First-principles data

When the step in which adsorbed CCH2CH2CHCCH2CHC and adsorbed O react to give adsorbed CCH2CH2CCCH2CHC and adsorbed OH on Ir(211) is calculated with r2SCAN+rVV10//rev-vdW-DF2 (remark: the same calculation in rev-vdW-DF2 missed its lab check), the transition-state energy relative to the separately adsorbed reactants is 1.47 eV. When the reaction Ru(EtCp)2* + O* → Ru(EtCp)* + cyclo[C(CH2CH3)(O)CHCHCHCH]* on Ru(0001) precovered with 5.0 O per nm² (in-plane cell area 1.59 nm²) is calculated with optB88-vdW//rev-vdW-DF2 (remark: the same calculation in rev-vdW-DF2 missed its lab check on clean surfaces' barriers; DFT didn't follow the whole path), the transition-state energy relative to the separately adsorbed reactants is 2.07 eV.